First-principles data

compound & symmetry & case & functional & remark & substitution energy E$_{sub}$ [eV] \\
\hline
NbO$_{4}$Y & #13 & Pb$_{\mathrm{Y}}$, 1 of 4 replaced & PET-MAD-S 1.6+D3(BJ) (machine-learned potential) & - & 8.48 \\
LaTe$_{3}$ & - & Br$_{\mathrm{Te}}$ (4-fold site) in a sheet, 1 of 24 replaced & PET-OMat-S (machine-learned potential) & doubtful: it relaxed to a cell whose proportions differ from the given one's by over 8% & -1.75 \\
LuO$_{7}$ScSi$_{2}$ & #5 & N$_{\mathrm{O}}$ (site 1 of 4), 1 of 21 replaced & PBE & - & 5.25 \\
ordered SnS$_{0.2}$Se$_{1.8}$ & #156 & Cl$_{\mathrm{Se}}$ (site 8 of 9), 1 of 27 replaced & PBE+D3(BJ) & - & -0.70 \\
FeB-type TiSi & Pnma & Ge substituting for Si, 1 in 16 & SevenNet-l3i5 (machine-learned potential) & - & 0.45 \\
Mg2GeSiN4 & Pc & C substituting for N (site 3 of 4), 1 in 16 & PBE & - & 3.79 \\
Li$_{6}$Pb$_{2}$Pt & #189 & Sb$_{\mathrm{Pb}}$, 1 of 6 replaced & MACE-MPA-0 (machine-learned potential) & - & -0.81 \\
Mg2Cd2STe3 & Pmm2 & In substituting for Cd (next to 4 Te), 1 in 8 & r²SCAN & doubtful & 1.06 \\
C15 LuFe2 & Fd-3m & Ni substituting for Fe, 1 in 16 & PBE & - & -0.48 \\
CSi$_{7}$ & #146 & Al$_{\mathrm{Si}}$ (site 2 of 3), 1 of 28 replaced & SevenNet-0 (machine-learned potential) & - & 0.29 \\
ordered Ge$_{0.2}$Si$_{0.8}$ & #8 & As$_{\mathrm{Ge}}$ (site 2 of 2), 1 of 6 replaced & PET-OMat-S (machine-learned potential) & - & 0.29 \\
ordered W$_{0.5}$Mo$_{0.5}$SeTe & #156 & As$_{\mathrm{Se}}$ (next to 3 Mo), 1 of 8 replaced & rev-vdW-DF2 & - & 1.22 \\
antifluorite Mg2Ge & Fm-3m & P substituting for Ge, 1 in 8 & TPSS & - & -0.51 \\
P$_{2}$SnZn & #115 & Te$_{\mathrm{P}}$, 1 of 16 replaced & PBE & - & 0.66 \\
SSe$_{5}$Zn$_{6}$ & #156 & N$_{\mathrm{S}}$, 1 of 4 replaced & PBE & doubtful: it includes the strain energy of another functional's geometry & 3.40 \\
AlGeNa & #129 & Bi$_{\mathrm{Ge}}$, 1 of 8 replaced & PBE & - & 0.39 \\